Calculated properties

r2SCAN meta-GGA run on In3 O2 Y9 in P-3m1, +1.8% shear deformation between [11-20] and [1-100] finished: density of states within about 0.4 eV of the Fermi energy = 0.791 states/eV per atom, strain energy Es = 0.989 meV/atom, shearing stress (τ) = 0.751 GPa
DFT-LDA run on FeRuO4 in Imm2 finished: density of states within about 0.4 eV of the Fermi energy = 0.708 states/eV per atom, largest local magnetic moment (spin contribution) = 1.210 μ_B
HSE06 hybrid DFT run on Al4 Ni7 Pt1 in Pm finished: density of states within about 0.4 eV of the Fermi energy = 0.360 states/eV per atom
GGA-PBEsol run on S6 Se4 Sn3 Ta2 in P3m1, P = 1 GPa finished: density of states within about 0.4 eV of the Fermi energy = 0.273 states/eV per atom